DFT results

1. MgAuAl$_4$ (No. 12): r2SCAN meta-GGA V/N 17 Å3/atom